an YRh/AlN(0001) Schottky contact was studied in r2SCAN with HSE06 band edges (remark: this method failed its lab check), where its electron barrier height equals 3.10 eV and its hole barrier height equals 2.50 eV.

Within r2SCAN+rVV10 with HSE06 band edges, the W(110)/SrO(001) (rock salt structure) interface is found to have an electron barrier height of 1.57 eV.

Within r2SCAN+rVV10 with HSE06 band edges, an orthorhombic TiGe2(010) contact on hexagonal Li3As(0001) (remark: this method failed a lab check: a barrier's change between two metals on one substrate) is found to have an electron barrier height of 0.47 eV and a hole barrier height of 0.61 eV.

Within r²SCAN, ZrB2(0001)/GaN(0001) interface with C substituted for N (2.85 × 10¹⁴ atoms per square centimeter) (remark: the cell has a built-in field; a lone dopant may differ; an idealized interface; this method failed its lab check on Si and Ge) is found to have an n-type Schottky barrier height of 1.16 eV and a p-type Schottky barrier height of 1.19 eV.